First-principles data

aqueous-phase reaction of H3PO4 with the cyclic silicon nitride cluster Si(NH2)2NH(SiH2NH)2 that breaks the Si–N bond of Si(NH2)2-NH, 3 further explicit waters, etchant at 1 mol/L, associative path by r²SCAN-D4/SMD//B3LYP-D4 (remark: this method missed its lab check; the change with temperature is unreliable; ωB97M-V's Si-N barriers are far below those from measured etch rates) => log10 of the reaction rate per bond in 1/s from the Eyring equation at 80 °C with 1 M etchant 9.8, log10 of the reaction rate per bond in 1/s from the Eyring equation at 160 °C with 1 M etchant 9.2
hcp cobalt, Zn substitutional by RPBE => solute local moment -0.1 μ_B, ΔM_tot (defective minus pristine cell) -2.4 μ_B